Simulation summary

HSE06 gives Cr on Zr's site in monoclinic ZrO2 (space group P21/c) (net spin 1 μB at charge +1 and 2 μB at charge 0) (remark: such energies were too low in their lab check) a vertical emission energy for radiative electron capture at charge state +1 of 3.08 eV.